First-principles data

CaSn3Te4 [Cmmm] | r2SCAN+rVV10 | incompressibility: 45 GPa
MgZr2Ir9 [P4/mmm] | r2SCAN | incompressibility: 277 GPa
Ti5NbC6 [C2/m] | r2SCAN | incompressibility: 272 GPa
SrMnAsF [P4/nmm] | r2SCAN | incompressibility: 58 GPa
Na6SnI8 [Fm-3m] | r2SCAN+rVV10 | incompressibility: 17 GPa
Nb2Te2Se [C2/m] | r2SCAN | incompressibility: 51 GPa
Sc8C3OSe4 [R-3m] | r2SCAN | incompressibility: 122 GPa
Ta2VIr [Fm-3m] | r2SCAN | incompressibility: 257 GPa
Y3RuGa [Fmmm] | r2SCAN | incompressibility: 67 GPa
La4Os6O19 [I23] | r2SCAN | incompressibility: 144 GPa
Sc4MgIr2Ga [R-3m] | r2SCAN | incompressibility: 118 GPa
Bi3InMo2O12 [C2/c] | r2SCAN | incompressibility: 66 GPa
La3Ni2 [C2/m] | r2SCAN | incompressibility: 41 GPa
BaPtSeO6 [P312] | r2SCAN | incompressibility: 112 GPa
Ba4SrIn5Sn [P-6m2] | r2SCAN | incompressibility: 31 GPa
LaAu2AlSi [P4/nmm] | r2SCAN | incompressibility: 112 GPa
La2NiGa7 [P4mm] | r2SCAN | incompressibility: 83 GPa
Ca2Zn4InGe3 [P-4m2] | r2SCAN | incompressibility: 66 GPa
Ni2AuSn [Fm-3m] | r2SCAN | incompressibility: 167 GPa
FePdSbO6 [P-31c] | r2SCAN+U | incompressibility: 189 GPa
Ag7VF12 [R-3] | r2SCAN | incompressibility: 42 GPa
Ti2O(PO4)2 [C2/m] | r2SCAN | incompressibility: 104 GPa
C8H8N4S [P-1] | r2SCAN+rVV10 | incompressibility: 15 GPa
La2YPd9 [P4/mmm] | r2SCAN | incompressibility: 124 GPa